- ZnSnSbAs in R3m, at T = 600 K: r2SCAN+rVV10 lattice thermal conductivity 4.8 W/(m K), isotopically pure lattice thermal conductivity 4.9 W/(m K), lattice thermal conductivity in 100 nm grains 2.9 W/(m K), lattice thermal diffusivity 3.3 mm²/s, isochoric heat capacity 1.47 MJ/(m³ K), heat capacity weighted anharmonic linewidth percent of frequency 2.9
- epsilon-Fe2O3: r2SCAN+U and HSE06 (remark: signs depend on the cell's orientation) piezoelectric strain coefficient (d15) -9.3 pC/N, piezoelectric strain coefficient (d24) -3.3 pC/N, piezoelectric strain coefficient (d31) 0.1 pC/N, piezoelectric strain coefficient (d32) 3.6 pC/N, piezoelectric strain coefficient (d33) -4.6 pC/N
- Li2PdF6 in P42/mnm: r2SCAN calculated least direct gap 2.49 eV
- Cu2NiSnO4 in P2/m, at T = 600 K: r2SCAN+U lattice thermal conductivity within one 100 nm grain (a) 3.9 W/(m K), lattice thermal conductivity within one 100 nm grain (b) 4.4 W/(m K), lattice thermal conductivity within one 100 nm grain (c) 7.2 W/(m K)
- TlErSe2 in R-3m: HSE06 undoped Seebeck coefficient (900 K) 379 μV/K
- MgZn2TeO6 in C2/c, at T = 300 K: r2SCAN lattice thermal conductivity 3.9 W/(m K), isotopically pure lattice thermal conductivity 4.0 W/(m K), lattice thermal conductivity in 100 nm grains 2.7 W/(m K), lattice thermal diffusivity 1.6 mm²/s, isochoric heat capacity 2.48 MJ/(m³ K), heat capacity weighted anharmonic linewidth percent of frequency 2.6
- Ba2AgCuS2F2 in P-4m2: r2SCAN (remark: has imaginary modes; without LO-TO splitting) highest zone-center phonon frequency 295 cm-1
- YNi4Si in Cmmm: r2SCAN rms displacement at 298 K (Y, a) 0.069 Å, rms displacement at 298 K (Y, b) 0.073 Å, rms displacement at 298 K (Y, c) 0.084 Å, rms displacement at 298 K (Ni, a) 0.077 Å, rms displacement at 298 K (Ni, b) 0.076 Å, rms displacement at 298 K (Ni, c) 0.065 Å